1. Si(100)-(2×1):H with one H per dimer atom, etch step (*Si)2(*SiH)SiH + H(g) → (*Si)2SiH2 + *SiH• (H• breaking the Si-Si dimer bond; biaxially strained by +2%), 1.23 nm² supercell: rev-vdW-DF2//r²SCAN+rVV10 (remark: not checked against measurements) reaction energy from separated reactants to product -1.38 eV
2. hydroxylated α-Al2O3(0001) with 15.3 bridging OH per nm², reaction O-H* + O-Ta(NtBu)(NEt2)2* → (O)2Ta(NtBu)(NEt2)* + HNEt2 (later ligand exchange; following O-H* + Ta(NtBu)(NEt2)3 → O-Ta(NtBu)(NEt2)2* + HNEt2; the grafted Ta is bonded to one O and two OH of the surface), 1.37 nm² surface cell: HSE06-D3(BJ)//r²SCAN+rVV10 (remark: not checked against measurements) reaction energy to the separated products 1.79 eV, reaction energy to the separated products, at the best site found 0.15 eV, ΔE to the adsorbed products (before desorption) 0.02 eV, ΔE for desorption of the volatile product 1.77 eV
3. a-HfAl2O5, reaction Al-O + H2 → Al-H + H-O of one molecule with one Al-O bond, mean value for 3 representative bonds: r²SCAN+rVV10 (remark: this method missed its lab check on reaction energies; a learned potential made the glass; the search is unsure in glasses with a metal; many such bonds gave no path; at some sites the attacked bond doesn't fully break) reaction energy relative to the gas-phase molecule and the pristine glass (negative = exothermic) 1.82 eV
4. H2O2* → 2 OH* on CH2CHCH2-precovered Ir(111) (2.9 CH2CHCH2/nm²), 1.03 nm² surface supercell: RPBE//rev-vdW-DF2 (remark: not checked against measurements) ΔE_rxn (species adsorbed separately) -2.13 eV
5. reaction Al(CH3)3* → Al(CH3)2* + CH3* on Al-terminated RuAl(100) precovered with 1.9 dmbd per nm², 1.61 nm² cell, dmbd: 2,3-dimethylbutadiene: RPBE//rev-vdW-DF2 (remark: this method puts whole depositions too far uphill; the program warned about an electronic state) ΔE_rxn (species adsorbed separately) 0.03 eV
6. H-terminated Ge(111) (one H per surface Ge atom), etch step (*Ge)GeCl3 → *GeCl + GeCl2(g) (GeCl2 leaving), 1.25 nm² supercell: RPBE//r²SCAN+rVV10 (remark: not checked against measurements) energy of reaction to the adsorbed products, before desorption 0.24 eV
7. α-cristobalite SiO2(101) with 4.9 single silanols per nm², reaction O-Ta(NMe2)4* + OH → O-Ta(NMe2)3(OH)* + NMe2 (ligand's substitution by a radical; following O-H* + Ta(NMe2)5 → O-Ta(NMe2)4* + HNMe2; the grafted Ta is bonded to one O of the surface), 1.63 nm² cell: rev-vdW-DF2//r²SCAN+rVV10 (remark: not checked against measurements) ΔE_rxn from the separated reactants to the separated products -1.76 eV, reaction energy from separated reactants to adsorbed products, before desorption -1.99 eV, energy cost of desorbing the gaseous product from the surface 0.23 eV
8. reaction Al(CH3CH(CH2)CH3)2(Me-amd)* → Al(CH3CH(CH2)CH3)(Me-amd)* + CH3CH(CH2)CH3* on Al-terminated Ni2Al3(10-11), Me-amd: N,N'-dimethylacetamidinate: RPBE//rev-vdW-DF2 (remark: this method puts whole depositions too far uphill) ΔE_rxn (species adsorbed separately) -1.02 eV
9. clean AlN(10-10) surface, reaction H2O(g) → OH* + H* (dissociative adsorption; OH goes to the Al atom and H to the N atom) at two top atoms that face each other across a trough (bare Al and bare N), surface cell area 1.23 nm²: ωB97M-V//r²SCAN+rVV10 (remark: not checked against measurements) reaction energy relative to the separated reactants -2.82 eV
10. reaction SiH3CH3* → CH3* + SiH3* on Si-terminated tetragonal MoSi2(112) precovered with 19.4 Mo per nm², 1.24 nm² surface supercell: optB88-vdW//rev-vdW-DF2 (remark: not checked against measurements; an adsorbed state may be short-lived; it may split as it lands; the surface itself rearranges; the layer rearranges into a lower form than its reference) ΔE_rxn (species adsorbed separately) -0.97 eV
11. the reaction CHCHCCHCHCHCO* → CHCHCCHCHCHC* + O* on Rh(100): RPBE//rev-vdW-DF2 (remark: not checked against measurements) ΔE_rxn (species adsorbed separately) 0.37 eV
12. the reaction SiBr2I2* → SiBr2I* + I* on Si-terminated Mo5Si3(110): RPBE//rev-vdW-DF2 (remark: not checked against measurements) ΔE_rxn (species adsorbed separately) -0.27 eV
13. NiCl2* → NiCl* + Cl* on the Ni-terminated (100) surface of δ-Ni2Si (b < a < c setting) with 7.6 CH3/nm² preadsorbed, 1.05 nm² surface supercell: RPBE//rev-vdW-DF2 (remark: this method puts whole depositions too far uphill; the surface itself rearranges; the layer rearranges into a higher form than its reference, and a lower one may exist; the search may have missed a lower arrangement of the layer) ΔE_rxn (species adsorbed separately) -0.67 eV
14. elementary step SiH2Br2* + * → SiHBr2* + H* on W(110): r²SCAN+rVV10//rev-vdW-DF2 (remark: not checked against measurements) ΔE_rxn (species adsorbed separately) -0.30 eV
15. elementary step CCHCH2CHCCHCHC* + * → CCHCHCHCCHCHC* + H* on Pt(111): r²SCAN+rVV10//rev-vdW-DF2 (remark: not checked against measurements) ΔE_rxn (species adsorbed separately) 0.10 eV
16. reaction HfCp2Cl2* → HfCpCl2* + (Cp)* on Hf/N-terminated HfN(100): r²SCAN+rVV10//rev-vdW-DF2 (remark: this method puts whole depositions too far uphill) ΔE_rxn (species adsorbed separately) -1.63 eV
17. a-Hf2Si2O5N2, reaction Si-N + H2 → Si-H + H-N of one molecule with one Si-N bond, attack on Si bonded to 2 O and 2 N, at one 1.71 Å bond chosen for a low-energy TS, the leaving N linked to 1 Si and 3 Hf with angles of 84°, 123° and 134° to that bond: rev-vdW-DF2 on r²SCAN+rVV10 geometries (remark: the same calculation in r2SCAN+rVV10 missed its lab check on reaction energies; a learned potential made the glass; other bonds change too; the search is unsure in glasses with a metal; the attacked bond doesn't fully break) reaction energy relative to the gas-phase molecule and the pristine glass (negative = exothermic) 1.11 eV
18. the reaction Mo(HBr)NBr2* → MoNBr2* + HBr* on Mo/N-terminated β-Mo2N(001): rev-vdW-DF2 (remark: this method puts whole depositions too far uphill; a bond is so stretched that an adsorbate may be little more than its pieces) ΔE_rxn (species adsorbed separately) -0.04 eV
19. the reaction Si(CH3)3* → Si(CH3)2* + CH3* on Co(0001): RPBE//rev-vdW-DF2 (remark: not checked against measurements) ΔE_rxn (species adsorbed separately) 0.07 eV
20. amorphous SrTiO3, reaction Sr-O + HF → Sr-F + H-O of one molecule with one Sr-O bond, at one 2.55 Å bond picked for a low transition state, with the attacked Sr bonded to 6 O, and the leaving O to 1 Ti and 3 Sr at angles of 93°, 100° and 143° to the bond: r²SCAN+rVV10 (remark: this method missed its lab check on reaction energies; a learned potential made the glass; other bonds change too; the search is unsure in glasses with a metal; the molecule falls apart with no barrier; the attacked bond doesn't fully break) reaction energy relative to the gas-phase molecule and the pristine glass (negative = exothermic) -1.73 eV
21. AlClI2_ads → AlClI_ads + I_ads on aluminum-terminated NiAl(100): r²SCAN+rVV10//rev-vdW-DF2 (remark: this method puts whole depositions too far uphill) ΔE_rxn (species adsorbed separately) -0.18 eV
22. HCOOH* → CHOH* + O* on Ru(0001) precovered with 9.8 O/nm², 1.02 nm² surface supercell: r²SCAN+rVV10//rev-vdW-DF2 (remark: not checked against measurements) ΔE_rxn (species adsorbed separately) 0.68 eV
23. surface reaction SiCl3OCH(CH3)2_ads → SiCl2OCH(CH3)2_ads + Cl_ads on Ti5Si3(0001), Si/Ti termination: RPBE//rev-vdW-DF2 (remark: not checked against measurements; the program warned about an electronic state) ΔE_rxn (species adsorbed separately) -2.13 eV
24. CH2CNH(ads) → CH2CN(ads) + H(ads) on NiSi(010) (Ni/Si termination, b < a < c): optB88-vdW//rev-vdW-DF2 (remark: not checked against measurements) ΔE_rxn (species adsorbed separately) 0.33 eV
25. reaction Cu(hfac)* → Cu* + hfac* on Al/Cu-terminated η2-CuAl(001) (axes b < c < a), hfac: hexafluoroacetylacetonate: rev-vdW-DF2 (remark: this method puts whole depositions too far uphill) ΔE_rxn (species adsorbed separately) 0.12 eV
26. otherwise bare Si0.5Ge0.5(001)-2×1 surface, biaxially strained by −2.0% to match the in-plane lattice of Si, reaction SiCl2* → SiCl* + Cl* (decomposition of an adsorbed fragment; the group's Cl moves to a surface Si atom that is two bonds from its site) bridging the two atoms of one dimer (Si and Si), surface cell area 2.36 nm²: HSE06-D3(BJ)//r²SCAN+rVV10 (remark: not checked against measurements; one random arrangement of the alloy) energy of the products relative to the reactants 0.11 eV, reaction energy to the product at the most stable site found 0.04 eV
27. reaction CO* → C* + O* on Si-terminated TaSi2(10-12) precovered with 5.9 O per nm², 1.53 nm² surface supercell: optB88-vdW//rev-vdW-DF2 (remark: not checked against measurements; the surface itself rearranges) ΔE_rxn (species adsorbed separately) -1.68 eV
28. hydrogenated amorphous silicon, with 10% H (modelled as H12Si108), reaction Si-Si + CH3OH → Si-OCH3 + H-Si of one molecule with one Si-Si bond, at one 2.45 Å bond picked for a low transition state, with the attacked Si bonded to 1 H and 3 Si, and the leaving Si to 4 Si at angles of 109°, 119° and 122° to the bond: r²SCAN on r²SCAN+rVV10 geometries (remark: the same calculation in r2SCAN+rVV10 missed its lab check on reaction energies; a learned potential made the glass; some cells of the glass have a lower form; includes a settling of the glass itself) reaction energy relative to the gas-phase molecule and the pristine glass (negative = exothermic) -1.68 eV
29. surface reaction AlCl2I* → AlCl2* + I* on aluminum-terminated D023-ZrAl3(110): RPBE//rev-vdW-DF2 (remark: this method puts whole depositions too far uphill) ΔE_rxn (species adsorbed separately) -0.24 eV
30. HI* → H* + I* on N(CH3)2-precovered Mo(110) (4.5 N(CH3)2/nm²), 1.12 nm² surface supercell: RPBE//rev-vdW-DF2 (remark: not checked against measurements; the layer rearranges into a higher form than its reference, and a lower one may exist) ΔE_rxn (species adsorbed separately) -2.23 eV
31. the reaction COOH* → CO* + OH* on Al/Cu-terminated θ-CuAl2(101): optB88-vdW//rev-vdW-DF2 (remark: not checked against measurements) ΔE_rxn (species adsorbed separately) -0.52 eV
32. the reaction SiClF* → SiF* + Cl* on Si-terminated HfSi(210) (axes b < c < a): optB88-vdW//rev-vdW-DF2 (remark: not checked against measurements) ΔE_rxn (species adsorbed separately) -0.16 eV